Simulation summary

We ran LAK on r²SCAN geometries on an O atom (bonded to 4 In; 3.74 Å from the defect) at an O vacancy with one H 2.7 Å away (charge -1; as H on metal; the missing O was bonded to 4 In; the metals nearest to the vacant site are In at 1.9 Å, In at 2.3 Å, In at 2.6 Å, In at 2.7 Å and In at 2.8 Å) in amorphous InGaZnO_x (In/Ga/Zn molar ratio 3/1/1) (remark: such values missed their lab check; a learned potential made the glass; it may ionize in a larger cell; metals trap two of the electrons, and in HSE06 such forms are almost never as stable as charge +1) and found that its ¹⁷O quadrupolar coupling constant C_Q is -2.09 MHz.

We ran LAK on r²SCAN geometries on an O atom (bonded to 1 In, 1 Ga and 1 Zn; to 1 In, 1 Ga and 2 Zn without the defect; 2.25 Å from the defect) at an O vacancy (charge +2; the missing O was bonded to 1 In, 1 Ga and 2 Zn; nearest metals Zn at 1.5 Å, Ga at 2.3 Å, In at 2.4 Å, Ga at 3.2 Å and Zn at 3.3 Å) in reduced-density amorphous InGaZnO₄ (ρ = 5.53 g cm⁻³) (remark: such values missed their lab check; a learned potential made the glass) and found that its ¹⁷O quadrupolar coupling constant C_Q is 3.55 MHz.

When an O atom (bonded to 1 In and 2 Ga; 2.74 Å from the defect) at an O vacancy holding one H (charge +1; as H on metal; the missing O was bonded to 1 In and 2 Ga; nearest metals Ga at 1.9 Å, Ga at 2.1 Å, In at 2.2 Å, Ga at 3.6 Å and Ga at 3.6 Å) in amorphous In-Ga oxide (In:Ga = 1:5) is calculated with r2SCAN (remark: such values missed their lab check; a learned potential made the glass), the ¹⁷O quadrupolar coupling constant C_Q is 4.09 MHz and the electric-field-gradient (EFG) asymmetry η is 0.49.

When an O atom (bonded to 4 Zn; 2.93 Å from the defect) at an O vacancy holding two H (charge 0; as two H on metals; the missing O was bonded to 4 Zn; nearest metals Zn at 1.6 Å, Zn at 2.1 Å, Zn at 2.1 Å, Zn at 2.7 Å and Zn at 3.5 Å) in a-GaZnO (Ga:Zn = 1:5) is calculated with LAK on r²SCAN geometries (remark: such values missed their lab check; a learned potential made the glass; includes a lasting rearrangement of the glass), the ¹⁷O quadrupolar coupling constant C_Q is -2.07 MHz.

We ran r2SCAN on an O atom (bonded to 2 In and 1 Ga; 3.53 Å from the defect) at an O vacancy holding one H (charge -1; as H on metal; the missing O was bonded to 3 In; nearest metals In at 1.4 Å, In at 2.2 Å, In at 2.6 Å, In at 3.6 Å and Ga at 3.8 Å) in amorphous InGaZnO_x (In/Ga/Zn molar ratio 4/1/1) (remark: such values missed their lab check; a learned potential made the glass; metals trap two of the electrons, and in HSE06 such forms are almost never as stable as charge +1; includes a lasting rearrangement of the glass) and found that its ¹⁷O quadrupolar coupling constant C_Q is 4.32 MHz and its electric-field-gradient (EFG) asymmetry η is 0.30.

When an O atom (bonded to 2 Ga and 2 Zn; 3.01 Å from the defect) at an O vacancy holding one H (charge -1; as H on metal; the missing O was bonded to 2 Ga and 1 Zn; nearest metals Ga at 1.5 Å, Ga at 1.6 Å, Zn at 2.0 Å, Ga at 3.5 Å and Zn at 3.5 Å) in amorphous InGaZnO_x (In/Ga/Zn molar ratio 1/3/2) is calculated with LAK on r²SCAN geometries (remark: such values missed their lab check; a learned potential made the glass; metals trap two of the electrons, and in HSE06 such forms are almost never as stable as charge +1), the ¹⁷O quadrupolar coupling constant C_Q is -2.23 MHz.

We ran r2SCAN on an O atom (bonded to 1 In and 2 Zn; 2.78 Å from the defect) at interstitial H (charge -1; as H on metal; nearest metals In at 1.8 Å, Zn at 2.4 Å, Zn at 2.5 Å, In at 2.8 Å and Zn at 3.0 Å) in amorphous In-Ga-Zn oxide (In:Ga:Zn = 2:1:3) (remark: such values missed their lab check; a learned potential made the glass; usually not the lowest form at this charge) and found that its ¹⁷O quadrupolar coupling constant C_Q is 5.48 MHz and its electric-field-gradient (EFG) asymmetry η is 0.42.

We ran r2SCAN on an O atom (bonded to 3 Ga and 1 Zn; to 2 Ga and 1 Zn without the defect; 2.95 Å from the defect) at interstitial H (charge -1; as a hydroxyl; nearest metals Zn at 2.2 Å, Zn at 2.4 Å, Ga at 2.5 Å, Ga at 3.0 Å and Ga at 3.0 Å) in amorphous Ga-Zn oxide (Ga:Zn = 1:1) (remark: such values missed their lab check; a learned potential made the glass; metals trap two of the electrons; includes a lasting rearrangement of the glass) and found that its ¹⁷O quadrupolar coupling constant C_Q is -3.03 MHz and its electric-field-gradient (EFG) asymmetry η is 0.21.

We ran HSE06 on r²SCAN geometries on an O atom (bonded to 3 Ga at 1.83 to 1.98 Å) (the lower in coupling of 2 such) in amorphous Ga2O3 (defect-free, quenched sample 8) (remark: such values missed their lab check; a learned potential made the glass) and found that its ¹⁷O quadrupolar coupling constant C_Q is 4.45 MHz.

When an O atom (bonded to 3 In and 1 Ga; 2.84 Å from the defect) at an O vacancy holding two H (charge 0; as two H on metals; the missing O was bonded to 1 In and 2 Ga; nearest metals Ga at 2.0 Å, Ga at 2.1 Å, In at 2.4 Å, In at 2.9 Å and Ga at 3.6 Å) in a-InGaO (In:Ga = 2:1) is calculated with LAK on r²SCAN geometries (remark: such values missed their lab check; a learned potential made the glass), the ¹⁷O quadrupolar coupling constant C_Q is 1.36 MHz.

We ran LAK on r²SCAN geometries on an O atom (of a hydroxyl; neighbours Zn at 2.02 Å (which has 4 O), In at 2.21 Å (6 O), In at 2.42 Å (5 O); H at 0.986 Å; 0.99 Å from the defect) at interstitial H (charge -1; as a hydroxyl; nearest metals Zn at 2.5 Å, Zn at 2.5 Å, Zn at 2.6 Å, Zn at 2.7 Å and In at 2.9 Å) in a-InZnO (In:Zn = 1:5) (remark: such values missed their lab check; a learned potential made the glass; it may ionize in a larger cell; metals trap two of the electrons, and in HSE06 such forms are almost never as stable as charge +1; includes a lasting rearrangement of the glass) and found that its ¹⁷O quadrupolar coupling constant C_Q is -5.33 MHz and its electric-field-gradient (EFG) asymmetry η is 0.48.

When an O atom (bonded to 3 Ga at 1.83 to 2.00 Å) in a-GaZnO (Ga:Zn = 5:1) (non-defective cell, melt-quench realization 4) is calculated with HSE06 on r²SCAN geometries (remark: such values missed their lab check; a learned potential made the glass; the sign means little, as η is near 1), the ¹⁷O quadrupolar coupling constant C_Q is 4.40 MHz.

When an O atom (bonded to 3 In; 1.58 Å from the defect) at interstitial H (charge -1; as a hydroxyl; nearest metals In at 2.5 Å, Zn at 2.5 Å, In at 2.6 Å, In at 2.7 Å and In at 3.0 Å) in a-InZnO (In:Zn = 2:1) is calculated with HSE06 on r²SCAN geometries (remark: such values missed their lab check; a learned potential made the glass; it may ionize in a larger cell; metals trap two of the electrons, and in HSE06 such forms are almost never as stable as charge +1), the ¹⁷O quadrupolar coupling constant C_Q is 4.81 MHz.

We ran r2SCAN on an O atom (bonded to 1 In, 1 Ga and 2 Zn; 3.62 Å from the defect) at interstitial H (charge +1; as a hydroxyl; nearest metals Ga at 2.4 Å, Ga at 2.5 Å, Zn at 2.6 Å, Zn at 2.7 Å and Ga at 2.9 Å) in amorphous In-Ga-Zn oxide (In:Ga:Zn = 1:3:6) (remark: such values missed their lab check; a learned potential made the glass) and found that its ¹⁷O quadrupolar coupling constant C_Q is 2.89 MHz and its electric-field-gradient (EFG) asymmetry η is 0.32.

We ran r2SCAN on an O atom (bonded to 4 In at 2.09 to 2.33 Å) in a-InZnO (In:Zn = 1:1) (non-defective cell, melt-quench realization 5) (remark: such values missed their lab check; a learned potential made the glass) and found that its ¹⁷O quadrupolar coupling constant C_Q is -3.35 MHz and its electric-field-gradient (EFG) asymmetry η is 0.07.

When an O atom (bonded to 4 In; 2.70 Å from the defect) at interstitial H (charge -1; as H on metal; nearest metals In at 1.8 Å, In at 2.6 Å, In at 2.9 Å, In at 3.0 Å and In at 3.1 Å) in amorphous In-Ga-Zn oxide (In:Ga:Zn = 10:1:1) is calculated with LAK on r²SCAN geometries (remark: such values missed their lab check; a learned potential made the glass; the structure isn't a minimum in HSE06; usually not the lowest form at this charge), the ¹⁷O quadrupolar coupling constant C_Q is 1.10 MHz.

We ran LAK on r²SCAN geometries on an O atom (bonded to 1 In and 2 Ga; 3.46 Å from the defect) at an O vacancy with one H 2.5 Å away (charge -1; as H on metal; the missing O was bonded to 3 In; the metals nearest to the vacant site are In at 1.6 Å, In at 1.9 Å, In at 2.2 Å, Ga at 3.2 Å and In at 3.5 Å) in a-InGaO (In:Ga = 1:1) (remark: such values missed their lab check; a learned potential made the glass; metals trap two of the electrons, and in HSE06 such forms are almost never as stable as charge +1) and found that its ¹⁷O quadrupolar coupling constant C_Q is 6.00 MHz.

When an O atom (bonded to 2 Ga and 2 Zn; 3.69 Å from the defect) at interstitial H (charge +1; as a hydroxyl; nearest metals Zn at 2.3 Å, Zn at 2.5 Å, Ga at 2.6 Å, Zn at 2.8 Å and Zn at 2.9 Å) in amorphous Ga-Zn oxide (Ga:Zn = 1:2) is calculated with LAK on r²SCAN geometries (remark: such values missed their lab check; a learned potential made the glass), the ¹⁷O quadrupolar coupling constant C_Q is 1.41 MHz.

When an O atom (bonded to 1 In and 2 Ga at 1.84 to 2.12 Å) (the higher in coupling of 2 such) in amorphous In-Ga oxide (In:Ga = 1:2) (defect-free, quenched sample 4) is calculated with HSE06 on r²SCAN geometries (remark: such values missed their lab check; a learned potential made the glass; the sign means little, as η is near 1), the ¹⁷O quadrupolar coupling constant C_Q is 5.02 MHz.

When an O atom (bonded to 2 In and 2 Zn; 2.87 Å from the defect) at an O vacancy (charge 0; the missing O was bonded to 1 In and 3 Zn; nearest metals Zn at 1.7 Å, In at 2.4 Å, Zn at 2.4 Å, Zn at 2.7 Å and Zn at 3.0 Å) in a-InZnO (In:Zn = 1:2) is calculated with LAK on r²SCAN geometries (remark: such values missed their lab check; a learned potential made the glass), the ¹⁷O quadrupolar coupling constant C_Q is -1.69 MHz.

When an O atom (bonded to 4 Zn; 3.46 Å from the defect) at an O vacancy holding one H (charge -1; as H on metal; the missing O was bonded to 1 In and 3 Zn; nearest metals Zn at 1.9 Å, Zn at 2.1 Å, Zn at 2.1 Å, In at 2.2 Å and Zn at 3.1 Å) in a-InZnO (In:Zn = 1:3) is calculated with r2SCAN (remark: such values missed their lab check; a learned potential made the glass; it may ionize in a larger cell; metals trap two of the electrons, and in HSE06 such forms are almost never as stable as charge +1), the ¹⁷O quadrupolar coupling constant C_Q is -3.52 MHz and the electric-field-gradient (EFG) asymmetry η is 0.64.

We ran r2SCAN on an O atom (bonded to 1 In and 2 Ga; to 1 In, 2 Ga and 1 Zn without the defect; 2.12 Å from the defect) at an O vacancy holding one H (charge +1; as H on metal; the missing O was bonded to 1 In and 2 Ga; nearest metals Ga at 1.8 Å, Ga at 2.2 Å, In at 3.3 Å, In at 3.4 Å and Ga at 3.5 Å) in amorphous In-Ga-Zn oxide (In:Ga:Zn = 1:2:1) (remark: such values missed their lab check; a learned potential made the glass) and found that its ¹⁷O quadrupolar coupling constant C_Q is -3.96 MHz and its electric-field-gradient (EFG) asymmetry η is 0.73.

When an O atom (bonded to 4 In; 2.22 Å from the defect) at interstitial H (charge -1; as H on metal; nearest metals In at 1.8 Å, In at 1.9 Å, In at 2.1 Å, Zn at 3.1 Å and In at 3.4 Å) in a-InZnO (In:Zn = 5:1) is calculated with HSE06 on r²SCAN geometries (remark: such values missed their lab check; a learned potential made the glass; the structure isn't a minimum in HSE06; usually not the lowest form at this charge), the ¹⁷O quadrupolar coupling constant C_Q is -2.53 MHz.

We ran HSE06 on r²SCAN geometries on an O atom (bonded to 1 In, 1 Ga and 2 Zn; 2.81 Å from the defect) at an O vacancy holding one H (charge -1; as H on metal; the missing O was bonded to 2 In, 1 Ga and 1 Zn; nearest metals Ga at 1.8 Å, In at 2.1 Å, In at 2.2 Å, Zn at 2.2 Å and In at 3.5 Å) in amorphous InGaZnO_x (In/Ga/Zn molar ratio 5/1/3) (remark: such values missed their lab check; a learned potential made the glass; it may ionize in a larger cell; metals trap two of the electrons, and in HSE06 such forms are almost never as stable as charge +1) and found that its ¹⁷O quadrupolar coupling constant C_Q is -3.64 MHz.

We ran HSE06 on r²SCAN geometries on an O atom (bonded to 2 Ga and 1 Zn at 1.83 to 1.95 Å) (the lower in coupling of 2 such) in a-GaZnO (Ga:Zn = 2:1) (non-defective cell, melt-quench realization 5) (remark: such values missed their lab check; a learned potential made the glass) and found that its ¹⁷O quadrupolar coupling constant C_Q is -4.54 MHz.

We ran HSE06 on r²SCAN geometries on an O atom (bonded to 2 In, 1 Ga and 1 Zn; 3.59 Å from the defect) at an O vacancy (charge +2; the missing O was bonded to 1 In and 2 Ga; nearest metals In at 1.9 Å, Ga at 2.5 Å, Ga at 2.6 Å, Ga at 3.0 Å and Ga at 3.3 Å) in amorphous InGaZnO_x (In/Ga/Zn molar ratio 2/3/1) (remark: such values missed their lab check; a learned potential made the glass) and found that its ¹⁷O quadrupolar coupling constant C_Q is 4.34 MHz.

We ran r2SCAN on an O atom (bonded to 3 In and 1 Ga; 3.44 Å from the defect) at an O vacancy with one H 2.6 Å away (charge -1; as H on metal; the missing O was bonded to 1 In, 1 Ga and 2 Zn; the metals nearest to the vacant site are Ga at 1.6 Å, In at 1.7 Å, Zn at 2.2 Å, Zn at 2.3 Å and Zn at 3.6 Å) in amorphous InGaZnO_x (In/Ga/Zn molar ratio 2/1/1) (remark: such values missed their lab check; a learned potential made the glass; metals trap two of the electrons, and in HSE06 such forms are almost never as stable as charge +1) and found that its ¹⁷O quadrupolar coupling constant C_Q is -2.74 MHz and its electric-field-gradient (EFG) asymmetry η is 0.53.

We ran r2SCAN on an O atom (bonded to 4 In; 3.27 Å from the defect) at interstitial H (charge -1; as a hydroxyl; nearest metals In at 2.6 Å, In at 2.7 Å, In at 2.7 Å, In at 2.9 Å and In at 3.5 Å) in glassy In₂O₃ (remark: such values missed their lab check; a learned potential made the glass; it may ionize in a larger cell; metals trap two of the electrons, and in HSE06 such forms are almost never as stable as charge +1; includes a lasting rearrangement of the glass) and found that its ¹⁷O quadrupolar coupling constant C_Q is -1.71 MHz and its electric-field-gradient (EFG) asymmetry η is 0.25.